1. Mo substituting for W at the (112)[1-10] symmetric tilt grain boundary in C11b WSi2, substituting on the most open W site, one solute atom per 0.82 nm²: r²SCAN (remark: not checked against measurements) segregation energy from a substitutional site in bulk WSi2 (negative if bound) 0.03 eV